the gas-phase dissociative electron attachment e⁻ + Zr(vinyl)(NMe2)3 → Zr(NMe2)3 + C2H3⁻ by ωB97M-V//ωB97X-D3(BJ) (remark: not checked against measurements) → thermochemical threshold energy at 0 K 2.91 eV
the gas-phase reaction Mo(cyclo[CH2CHCHCHCHCHCH])(CO)2 + Si(OH)(OSiH3)3 → MoH(OSi(OSiH3)3)(cyclo[CH2CHCHCHCHCHCH])(CO)2, second reactant: a molecular model of a lone silanol; surface modeled: silica by ωB97M-V//ωB97X-D3(BJ) → Eckart tunneling factor at the highest transition state (100 °C) 1, Eckart tunneling factor at the highest transition state (200 °C) 1, Eckart tunneling factor at the highest transition state (300 °C) 1, Eckart tunneling factor at the highest transition state (400 °C) 1
the aqueous cleavage of the Si-C bond of Si(OSiH3)(OH)2-CH3 (a cluster model of a low-k organosilicate) by H3PO4, 3 further explicit waters, etchant at 1 mol/L, direct path with no adduct by ωB97M-V/SMD//B3LYP-D4 (remark: this method missed its lab check) → electronic energy of the reactant complex relative to the separated reactants -54.8 kJ/mol, electronic energy of the transition state relative to the separated reactants (Si-O forms, Si-C breaks and 3 H transfers) 117.7 kJ/mol, electronic energy of the product complex relative to the separated reactants -134.7 kJ/mol
vitreous TiO2, reaction Ti-O + H2S → Ti-SH + H-O of one molecule with one Ti-O bond, at one 2.08 Å bond picked for a low transition state and for a low product, with the attacked Ti bonded to 5 O, and the leaving O to 2 Ti at an angle of 143° to the bond, at the transition state by r²SCAN+rVV10 (remark: a learned potential made the glass; other bonds change too; the attacked bond doesn't fully break) → Bader charge of the attacked Ti 2.29 e, Bader charge of the leaving O -1.10 e, Bader charge of the molecule's S -0.40 e, Bader charge of the transferred H 0.35 e
perovskite BaZrO3 with 1 Ba vacancy and 1 O vacancy in 8 formula units, lowest arrangement found, stress-free, space group Amm2, pseudocubic axes a ≤ b ≤ c by PBEsol (remark: not checked against measurements; includes local shifts around the defects) → mean polar displacement of Zr along a 0.026 Å, mean polar displacement of Zr along b 0.026 Å, mean polar displacement of Zr along c 0.000 Å, ionic polarization from formal charges 6.1 μC/cm²
La on Hf's site near the interface of monoclinic HfO2(001) on amorphous SiO2, site bonded to 7 O atoms, 0.9 Å on the monoclinic HfO2 side of interface 2 by r²SCAN (remark: one site in one model; involves a charge at which the stack's own anions bond to each other; the same calculation in HSE06 missed its lab check) → effective correlation energy U (charge 0) 0.24 eV
AlN in the flat-layer P6_3/mmc-type hexagonal structure (planarity imposed), with Be on 4.17% and Si on 4.17% of cation sites, zero stress, one Al44Be2Si2N48 special quasirandom structure (SQS) by r²SCAN+rVV10 (remark: not checked against measurements) → lattice constant a 3.264 Å, lattice constant c 4.145 Å
clean (100) surface of germanium with p(2×2) ordering of buckled dimers, Cl atom (bonded to Ge of the surface) of the adsorbed product of the step AlCl3 → AlCl2* + Cl*, adsorption density 0.78 nm⁻² by PBEsol ΔSCF on r²SCAN+rVV10 geometries (remark: not checked against measurements; the product may have lower forms) → core-level Cl 2p3/2 binding-energy shift (relative to Cl bonded to Al in gaseous AlCl3) -3.43 eV
[TeO(C2H3O2)2(OH)3]⁻ dissolved in water, octahedral, singlet, ligand bound by 2 carboxyl O; ligand, in any protonation state: acetate by ωB97M-V/SMD//B3LYP-D4 with 12 explicit outer waters → total intrinsic atomic orbital charge on the outer waters -0.32 e
one additional F atom incorporated in an amorphous Ru72B28 matrix, in one cell, at the most stable site, with nearby atoms Ru 2.18, Ru 2.23, Ru 2.27, B 2.44, Ru 2.70, Ru 2.74, Ru 2.75 Å away, without zero-point energy by PBEsol on rescaled r²SCAN geometries (remark: not checked against measurements; a site's energy may be too low, if the glass itself settled; a most stable site has a host atom moved to another place, and a lower one may have been missed; a learned potential made the glass) → solution energy at the most stable site (per atom, from F2 gas) -0.56 eV
OH-terminated bixbyite Y2O3(111) with a bridging OH density of 3.1 nm⁻², Cl atom (in Cl3Hf; bonded to Hf, and to Y of the surface; one of 2 alike) of reacted HfCl4 (split into Cl3Hf (on O and Y) and Cl (on Y)), adsorption density 0.52 nm⁻² by PBEsol ΔSCF on r²SCAN+rVV10 geometries (remark: not checked against measurements; other products may be lower) → core-level Cl 2p3/2 binding-energy shift (relative to Cl bonded to Hf in gaseous HfCl4) -3.98 eV
a-HfO2 on a-In2O3, O atom (bonded to 2 In at 2.11 to 2.16 Å and 2 Hf at 2.20 to 2.25 Å; 2.4 Å from the defect's centre; 0.2 Å into the amorphous In2O3 from the interface) at an O vacancy (charge 0; 1.3 Å into the amorphous In2O3 from the interface) in a stack by HSE06 (remark: one small model of the interface) → intrinsic-atomic-orbital (IAO) charge of O (ground state) -0.81 e